At the DFT-PBEsol level, the (11-20) surface plane of ordered Zr0.5Ti0.5Ge in P-6m2 (slab thickness = 5.9 Å) shows a work function φ of 4.1 eV. According to DFT-PBEsol, the (100) surface plane of ordered PtGe0.5Si0.5 in Pmma (slab thickness = 4.9 Å) has a work function φ of 4.9 eV. At the PW91 level, the (100) surface plane of In2AlAs2Sb in Imm2 (slab thickness = 4.3 Å) shows an ionisation energy of 5.1 eV. At the DFT (LDA) level, the neutral point defect Vac_Al in AlN (36 atoms/cell) shows a maximum site-projected spin moment of 0.606 μB.